## δ-titanium nitride
the RPA on formation and cohesion (on PBEsol's orbitals) results
cohesive energy in the random-phase approximation: 6.33 eV per atom
measured: cohesive energy = 6.63 eV per atom (cubic, atomization energy from thermochemical data at 298 K)

## Li3GaSn2 (I41/amd)
the RPA on formation and cohesion (on PBEsol's orbitals) results
cohesive energy in the random-phase approximation: 2.55 eV per atom